{"formula": "Pmmn Cu3Al(001) on Pnna GeAsSe(001)", "xc": "r2SCAN+rVV10", "remark": "this method failed a lab check: work of separation", "work of separation [J/m²]": 0.62}
{"formula": "Cmcm NiB(010) on R-3c LaAlO3(11-20)", "xc": "r2SCAN+rVV10", "remark": "this method failed a lab check: work of separation", "work of separation [J/m²]": 1.04}